Simulation summary

Compound	Symmetry	Method	Result
LaLu3S6	P21/m	r²SCAN	mean net atomic charge of La from Bader analysis 1.92 e; mean net atomic charge of Lu from Bader analysis 2.01 e; mean net atomic charge of S from Bader analysis -1.32 e
Pt2IrRhLa8	P2/m, no. 10	r²SCAN	minimum La–Ir interatomic distance 2.85 Å; minimum La–Rh interatomic distance 2.85 Å; minimum La–Pt interatomic distance 2.89 Å